amorphous mixed oxide of indium, gallium and zinc in the atomic proportions 4:1:1, O atom (bonded to 3 In and 1 Zn at 1.99 to 2.17 Å), sample 5, generated by quenching, no defect introduced / LAK on r2SCAN geometries (remark: such values missed their lab check; a learned potential made the glass) / C_Q (e²qQ/h) of ¹⁷O -1.30 MHz